At the HSE06-D3(BJ)//r2SCAN+rVV10 level, the etch step (*Si)2SiCl2 + F(g) → (*Si)SiCl2F + *Si• (F• breaking the Si-Si back bond; once the site has reacted with 1 Cl2) on mono-Cl-terminated Si(111), one Cl per top-layer Si (surface unit cell of 1.15 nm²) (remark: not checked against measurements; an adsorbed atom starts beneath the surface; includes the strain of a crowded layer) shows an adsorption energy of the reactant in the initial state, negative when bound of -0.25 eV.
According to ωB97M-V//r2SCAN+rVV10, the reaction O-GaEt2* + NH3 → O-GaEt(NH2)* + C2H6 (co-reactant's ligand exchange; following O-H* + GaEt3 → O-GaEt2* + C2H6; the grafted Ga is bonded to one O and one OH of the surface) on α-cristobalite SiO2(101) with 4.9 single silanols per nm² (1.63 nm² cell) (remark: not checked against measurements) has a ΔE_ads before reaction (negative if bound) of -0.95 eV, an energy of the separated products relative to the separated reactants of -0.28 eV, a reaction energy from separated reactants to separated products, best site found of -0.72 eV, a reaction energy from separated reactants to adsorbed products, before desorption of -0.61 eV and an energy cost of desorbing the gaseous product from the surface of 0.33 eV.
According to HSE06-D3(BJ)//r2SCAN+rVV10, the reaction SiH2Cl2(g) → SiH2Cl* + Cl* (dissociative adsorption; the two halves go to facing atoms of two dimer rows) at whichever two nearby dimer atoms give the lowest path (bare Ge and bare Ge) on bare Si(001)-2×1 capped with three atomic layers of Ge (surface cell area 2.36 nm²) (remark: not checked against measurements) has a ΔE_ads before reaction (negative if bound) of -0.62 eV and an energy of reaction, from isolated reactants to product of -1.27 eV.